Calculated properties

PBE0-D3(BJ) on r2SCAN+rVV10 geometries gives the reaction Ga-O + H2S → Ga-SH + H-O of one molecule with one Ga-O bond in Ga2O3 in the amorphous state (at one 2.01 Å bond picked as typical, with the attacked Ga bonded to 6 O, and the leaving O to 3 Ga at angles of 107° and 131° to the bond) (remark: the same calculation in r2SCAN+rVV10 missed its lab check on reaction energies; a learned potential made the glass; other bonds change too; the search is unsure in glasses with a metal) an energy change on reaction, starting from the free gas and the gas-free glass (negative when favoured) of 1.15 eV. DFT-r2SCAN predicts that a Pt-on-Ti substitution in rutile TiO2 (net spin 2 μB at charge +2 and 1 μB at charge +1) (remark: the spin is unsure; depends on the cell's size; the host itself traps this carrier about as well; this method missed its lab check) has a (+2/+1) charge transition level above the VBM of 0.10 eV and a (+2/+1) charge transition level below the CBM of 2.12 eV. r2SCAN-D4//rev-vdW-DF2 predicts that solid Al(hmds)2(C7H13N)H (C7H13N has SMILES C1CN2CCC1CC2) (molecular crystal, space group P-1, 2 formula units per primitive cell, hypothetical packing copied from the Ga analogue) (remark: the same calculation in rev-vdW-DF2 missed its lab check on differences between like compounds; melting and decomposition are ignored; this method overstates metal-organics' vapor pressures, on average over tenfold) has a base-10 logarithm of the vapor pressure in Pa at 25 °C of -5.3, a base-10 logarithm of the vapor pressure in Pa at 200 °C of 2.9, a base-10 logarithm of the vapor pressure in Pa at 250 °C of 4.2, a base-10 logarithm of the vapor pressure in Pa at 300 °C of 5.3 and a subl. temp. (VP = 1 mmHg) of 449 K. r2SCAN on r2SCAN+rVV10 geometries predicts that a surface O atom (bonded to 3 Hf, and to Co of the adsorbate; 1.2 Å below the adsorbate-free surface's top heavy atom) beside the adsorbed product of the step Co(CO)3(NO) → Co(CO)2(NO)* + CO on (-111)-oriented monoclinic HfO2 after surface hydroxylation (2.3 × 10¹⁴ terminal and 2.3 × 10¹⁴ bridging OH groups/cm²) (coverage 0.76 per nm²) (remark: the product may have lower forms; less sure, as electrons probably drifted into a level that the hole pulls down) has a final-state Bader charge of O, including the core-hole charge of -0.82 e. r2SCAN-D4//ωB97X-D3(BJ) predicts that the gas-phase dissociative electron attachment e⁻ + BMe2(CH2SiMe3) → BMe(CH2SiMe3)⁻ + CH3 (remark: not checked against measurements) has a thermochemical reaction threshold ΔE(0 K) of 4.12 eV. DFT-HSE06 predicts that a near-interfacial V_O center in the SiO2 (amorphous)/β-Ga2O3(010) stack (1.5 Å into the amorphous SiO2 from interface 1, at a site bonded to 2 Si) (remark: one site in one model; a metastable level; includes a wider rearrangement of the stack; this method missed its lab check; includes rebonding) has a vertical level above valence band of β-Ga2O3 (charge +1 to +2) of 0.92 eV, a Franck-Condon shift in the final state of the +1 → +2 charge transition of 2.04 eV and a configuration coordinate displacement ΔQ for the +2/+1 transition of 4.4 amu^½ Å. DFT-HSE06 predicts that interstitial O near the interface of SiO2 with the ±c faces of 4H-SiC (2.0 Å into the amorphous SiO2 from interface 2, the C face, (000-1), of 4H-SiC against SiO2, bonded to 1 O + 1 Si at charge 0, bonded to 2 Si at charge -2) (remark: one site in one model; its rebonding leaves an atom further out short of a bond; its depth differs with its charge; this method missed its lab check) has an ε(0/-1) − E_VBM, 4H-SiC of 1.19 eV, a 0/-1 charge-transition level with respect to the 4H-SiC CBM, positive below it of 1.95 eV, a (0/-1) charge transition level above the VBM of amorphous SiO2 of 3.46 eV and an EC − Et (0/-1, a-SiO2) of 4.01 eV. DFT-r2SCAN predicts that an O atom (neighbours Ga at 1.82 Å (which has 4 O), Zn at 1.87 Å (4 O), Zn at 2.02 Å (4 O); 3.33 Å from the defect) at an O vacancy holding one H (charge -1; as H on metal; the missing O was bonded to 3 Ga; nearest metals Ga at 1.2 Å, Ga at 1.8 Å, Ga at 2.8 Å, Ga at 2.9 Å and Zn at 3.5 Å) in non-crystalline Ga-Zn oxide of metal composition Ga:Zn = 2:1 (remark: not checked against measurements; a learned potential made the glass; metals trap two of the electrons; without the cell's charged background, about 0.2 eV higher per unit of positive charge; with the core hole its sign may differ) has an O 1s XPS binding energy shift (initial-state approximation) referenced to the mean of all O sites in the defect-free film of -0.67 eV and an initial-state O 1s core-level binding energy shift relative to the same atom in the defect-free structure of -0.52 eV. transition-state theory on r2SCAN+rVV10 gives the reaction Si-O + HBr → Si-Br + H-O of one molecule with one Si-O bond in methyl-terminated OSG (SiCOH) with Me/Si ≈ 0.33 (Si30C10O55H30 cell) (at one 1.65 Å bond picked for a low transition state, with the attacked Si bonded to 3 O and 1 C, and the leaving O to 2 Si at an angle of 122° to the bond) (remark: not checked against measurements; the glass is a bond-switching model; may be several orders of magnitude too high; rough, as the saddle's unstable mode wasn't resolved; no tunnelling or back reaction) a decadic logarithm of the rate coefficient in s⁻¹ for a molecule in the site neighbouring the bond at 25 °C of -9.4 and a base-10 logarithm of the per-bond reaction rate in s⁻¹ under equilibrium with the gas phase (p = 1 bar, T = 25 °C) of -9.8. DFT-HSE06 gives an N dangling bond (backed by two Si and one Ga) with added F near the interface of Si3N4 on the polar faces of GaN (1.4 Å into the amorphous Si3N4 from interface 1, the Ga face, (0001), of GaN against Si3N4) (remark: one site in one model; shallow levels aren't counted; a lower structure may be missing) a thermodynamically stable charge state for all Fermi levels in the GaN gap of 0.00 e. rev-vdW-DF2 predicts that the band of the bend of CH bonded to two C and N (the higher in wavenumber of 2 such; 2 modes per cell) at the reacting site after the step SiH3(NiPr2) → SiH3* + NiPr2* on Ru(0001) (clean) (1.0 nm² cell) (remark: not checked against measurements; the product may have lower forms) has an IR band intensity per simulation cell (electric field along the surface normal) of 11 km/mol. PBEsol on r2SCAN+rVV10 geometries gives wurtzite AlN with Li replacing Al at the 180° domain wall on (10-10) (the zigzag inversion boundary IDB*, charge -2, one defect per 185 Å² of wall, wall moving held flat) (remark: not checked against measurements) a total barrier to moving the same area of domain wall with no defect present of 5.594 eV.